Computed values

SevenNet-0 (machine-learned potential) predicts that Y3RuAl3Si2 (P-62m) has an elastic stiffness constant C44 of 34.61 GPa, a VRH Poisson's ratio of 0.372, a polycrystalline P-wave velocity of 5.115 km/s, a polycrystalline transverse sound velocity of 2.308 km/s and a Debye temperature derived from elastic moduli of 287.9 K.
r²SCAN+D4 gives ordered AsSbSe0.5S0.5Te2 (P2/m) (remark: doubtful: the gap is so narrow that the bands may be crossed or inverted) a calculated band gap of 0.14 eV.
HSE06+D3(BJ) predicts that GaScSe6Zn3 (R3m) has a calculated direct gap Eg,dir of 0.568 eV.
HSE06 gives TiHf2 (Cmmm) a lowest zone-center optical phonon frequency (negative if imaginary) of -121.1 cm-1.
PBE0 gives SnSeS4 (P2/m) (at 2 GPa) a calculated direct gap Eg,dir of 2.721 eV.
r2SCAN gives HfIn2MgO6 (R3) (uniaxially strained by -3% along [11-20]) a lowest zone-center optical phonon frequency (negative if imaginary) of 123.6 cm-1.
r2SCAN gives HfN4Ti2V (Pmmm) a density of 7.993 g/cm3, an average nearest-neighbor distance of 2.106 angstrom, a lattice parameter a of 3.041 angstrom, a length of lattice vector b of 4.296 angstrom, a c-axis lattice parameter of 6.061 angstrom and a ⟨dNN⟩ (V site, 6-fold coordination) of 2.125 angstrom.
r2SCAN gives AlO4W (Cmmm) (uniaxial strain ∥ [001]: -4.5%, transverse dimensions constant) an average nearest-neighbor distance of 1.866 angstrom, a minimum first-shell distance around O of 1.853 angstrom and a d_max from O to its first coordination shell of 1.979 angstrom.
r2SCAN predicts that GaAl2As2Sb (I-4m2) (+2.25% uniaxial strain along [100]) has a c-axis lattice parameter of 17.35 angstrom, a density of 4.332 g/cm3, an average nearest-neighbor distance of 2.513 angstrom, a minimum first-shell distance around Al of 2.484 angstrom, a d_max from Al to its first coordination shell of 2.640 angstrom and a mean transverse normal strain of -0.534 %.
rVV10 predicts that ordered Ta0.5Nb0.5OBr2I (Cm) (uniaxially strained by +0.8% along [001]) has a volume of 28.1 A^3/atom.
PBEsol predicts that chromium tetraboride (Immm) (uniaxially strained by -0.8% along [100]) has a lowest zone-center optical phonon frequency (negative if imaginary) of 403.7 cm-1.
vdW-DF predicts that Ir2MnRuV2 (I4mm) (remark: doubtful: it includes the strain energy of another functional's geometry) has a ΔE_mix vs. P4/mmm V2MnRu3 and P4/mmm V2MnIr3 of 0.138 meV/atom.
HSE06 predicts that Ba2OS (R-3m) has a calculated direct gap Eg,dir of 3.162 eV.
r²SCAN+SOC predicts that Ag4ScZr3 (I4mm) has an electronic DOS in a window of about ±0.2 eV centered on the Fermi energy of 0.604 states/eV per atom.
PET-MAD-S 1.6 (machine-learned potential) gives Cs4Na4Po3Te (I4mm) a volume of 41.9 A^3/atom.
PBEsol gives FePd3 (I4/mmm) an elastic stiffness constant C12 of 176.0 GPa, an elastic stiffness constant C13 of 170.5 GPa, an elastic stiffness constant C33 of 264.5 GPa, an elastic stiffness constant C44 of 106.8 GPa, a highest spin moment of any atom of 3.270 μ_B and a VRH Poisson's ratio of 0.336. Experiment gives FePd3 (Pm-3m) an ordered moment of 2.86 μB (for Fe, ordered alloy, neutron diffraction).